DFT results

Crystal  Space group  System  Functional  Remark  Result
IrTe6Br3  R-3c  interstitial H, in the growth that favours it most  r2SCAN+rVV10 with HSE06 band edges  further charges may be stable  midgap formation energy 1.21 eV
kyanite (Al2SiO5)  No. 2  (010)-oriented surface, Al2O4-terminated, with AlSi2O4 beneath  r²SCAN  -  E_CBM − ESS (lowest unoccupied surface state) 0.80 eV; half the trace of the surface stress tensor (tensile positive) -2.6 N/m
SmZn12  No. 139  neutral Zn vacancy defect, Wyckoff position 8f (0.25, 0.25, 0.25), in the Zn-rich limit  r²SCAN  -  defect formation energy without geometry optimisation 1.07 eV
wolframite indium niobate  -  In on the Nb site  r2SCAN with HSE06 band edges  -  unpaired electron number in the q = +4 state 2; unpaired electron number in the q = +3 state 1; unpaired electron number in the q = -1 state 1; unpaired electron number in the q = -2 state 0.00
Ca2CoTeO6  P21/c  -  r2SCAN+U  -  ΔHf -2.25 eV atom⁻¹
Mg2ZnP2  No. 156  Zn on the P site, 1a position with (x, y, z) = (0, 0, 0.61)  r2SCAN with HSE06 band edges  further charges may be stable  unpaired electron number in the q = +3 state 0.00; unpaired electron number in the q = +1 state 0.00; unpaired electron number in the q = 0 state 1; unpaired electron number in the q = -1 state 0.00; unpaired electron number in the q = -2 state 1; unpaired electron number in the q = -3 state 0.00
SrEuI2F2  P4mm  -  r2SCAN+rVV10  -  absolute local spin moment on Eu including SOC 6.75 μB; net spin magnetic moment including spin–orbit interaction 6.98 μB per formula unit
Cs3Al2Sb3  P21/m  interstitial Sb  r2SCAN+rVV10 with HSE06 band edges  -  unpaired electron number in the q = +1 state 0.00; unpaired electron number in the q = 0 state 1; unpaired electron number in the q = -1 state 0.00